Computed values

rhombohedral germanium(II) selenide by PET-OMat-S (machine-learned potential) -> Hill-averaged shear modulus G$_{H}$ 21.45 GPa, VRH Young's modulus 53.49 GPa, C$_{11}$ 80.72 GPa, C$_{12}$ 22.39 GPa, C$_{13}$ 25.07 GPa, C$_{33}$ 35.31 GPa
NiMo$_{2}$ (Fm$\bar{3}$m) by r2SCAN (remark: doubtful) -> mean magnitude of the group velocity on the Fermi surface 3.649 10⁵ m/s